Computed values

At the r2SCAN level, a neutral vacancy on the germanium sublattice (V(Ge)) in phenacite-type Ge3N4 (28-atom cell, N-rich) (remark: doubtful: it includes the strain energy of another functional's geometry) shows a formation energy of 9.01 eV.
According to MACE-MPA-0 (machine-learned potential), a neutral vacancy on the oxygen sublattice (V(O)) (site 3 of 4) in Hf2TiSiO8 (Cmm2) (24-atom cell, from the pure elements) has a formation energy of 4.95 eV.
At the r2SCAN level, a neutral vacancy on the tin sublattice (V(Sn)) (site 1 of 2) in ordered Sn0.5Si0.5O2 (P2) (36-atom cell, from the pure elements) (remark: doubtful: it includes the strain energy of another functional's geometry) shows a formation energy of 9.09 eV.
At the LDA level, a neutral vacancy on the scandium sublattice (V(Sc)) in Sc2Te3 (R-3m) (35-atom cell, Te-rich) (remark: doubtful: it includes the strain energy of another functional's geometry) shows a formation energy of 1.43 eV.
At the PBEsol level, neutral carbon on the niobium site (C(Nb)) in TaNb2C3 (I4/mmm) (30-atom cell, from the pure elements) (remark: doubtful: it includes the strain energy of another functional's geometry) shows a formation energy of 8.04 eV.
At the MACE-MPA-0 (machine-learned potential) level, a neutral Nb vacancy in BaSrNb2O6 (P4/mmm) (30-atom cell, from the pure elements) shows a formation energy of 1.69 eV.
At the optB88-vdW level, a neutral vacancy on the niobium sublattice (V(Nb)) in TaNb2CN2 (P-6m2) (under +1.5% of biaxial strain in the (0001) plane (on the ordered crystal's own axes), 24-atom cell, from the pure elements) (remark: doubtful: it includes the strain energy of another functional's geometry) shows a formation energy of 3.91 eV.
At the PET-OMAD-S (machine-learned potential) level, a neutral Ta vacancy (site 2 of 2) in Ta3NbSe8 (P-6m2) (36-atom cell, from the pure elements) (remark: doubtful: it includes the strain energy of another functional's geometry) shows a formation energy of 4.12 eV.
At the PBEsol level, a neutral Hf vacancy (site 2 of 2) in Hf4TiN5 (I4/mmm) (50-atom cell, from the pure elements) (remark: doubtful) shows a formation energy of 2.63 eV.
At the PET-OMat-S (machine-learned potential) level, a neutral nitrogen interstitial (N(i)) in PdNiSi2 (Pmn21) (32-atom cell, from the pure elements) shows a formation energy of 1.08 eV.
At the PET-OMat-S (machine-learned potential) level, a neutral Ge vacancy (6-fold site) in SnGe2SeTe2 (P3m1) (24-atom cell, from the pure elements) shows a formation energy of 0.42 eV.
According to PET-OMat-S (machine-learned potential), neutral gallium on the aluminum site (Ga(Al)) (site 1 of 5) in GaAl5P6 (Cm) (36-atom cell, from the pure elements) has a formation energy of 0.43 eV.
At the vdW-DF-cx level, a neutral vacancy on the antimony sublattice (V(Sb)) (site 3 of 3) in BiSb3Te6 (P1) (30-atom cell, from the pure elements) (remark: doubtful: it includes the strain energy of another functional's geometry) shows a formation energy of 1.41 eV.
At the r2SCAN level, a neutral vacancy on the indium sublattice (V(In)) in ordered In0.5Al0.5Sb (R3m) (28-atom cell, from the pure elements) (remark: doubtful: it includes the strain energy of another functional's geometry) shows a formation energy of 2.56 eV.
At the LDA level, a neutral Si vacancy in AlNbCSi (R3m) (28-atom cell, from the pure elements) (remark: doubtful: it includes the strain energy of another functional's geometry) shows a formation energy of 1.91 eV.
At the r2SCAN+D4 level, a neutral aluminum interstitial (Al(i)) in InGa2Al3N6 (P3m1) (48-atom cell, from the pure elements) (remark: doubtful: it includes the strain energy of another functional's geometry) shows a formation energy of 5.22 eV.
According to SevenNet-l3i5 (machine-learned potential), a neutral Ta-on-Nb antisite in MgTaNbO6 (P42nm) (36-atom cell, from the pure elements) has a formation energy of -1.18 eV.
According to LDA, a neutral vacancy on the sulfur sublattice (V(S)) (next to 3 Hf) in a sheet of Hf2ZrS6 (27-atom cell, from the pure elements) (remark: doubtful: it includes the strain energy of another functional's geometry) has a formation energy of 3.34 eV.
According to PET-OMat-S (machine-learned potential), a neutral vacancy on the chlorine sublattice (V(Cl)) in Cs2PdCl4 (P4/mmm) (28-atom cell, from the pure elements) has a formation energy of 2.55 eV.
According to MACE-MPA-0 (machine-learned potential), a neutral vacancy on the selenium sublattice (V(Se)) in Zn4SSeTe2 (P-42m) (32-atom cell, from the pure elements) has a formation energy of 3.09 eV.
At the r2SCAN level, a neutral fluorine interstitial (F(i)) in rocksalt ScN (Fm-3m) (32-atom cell, Sc-rich) shows a formation energy of 1.06 eV.
According to MACE-MPA-0+D3(BJ) (machine-learned potential), a neutral vacancy on the sulfur sublattice (V(S)) in WMoS2Te2 (P-6m2) (24-atom cell, from the pure elements) has a formation energy of 3.70 eV.
At the SevenNet-0 (machine-learned potential) level, a neutral vacancy on the oxygen sublattice (V(O)) (next to 1 Si) in Zn4GeSiO8 (I-4) (42-atom cell, from the pure elements) shows a formation energy of 5.35 eV.
According to PBE, a neutral Ge-on-Si antisite (site 2 of 4) in GeSi7 (P-4m2) (under -3% of biaxial strain in the (001) plane, 32-atom cell, Si-rich) has a formation energy of -0.14 eV.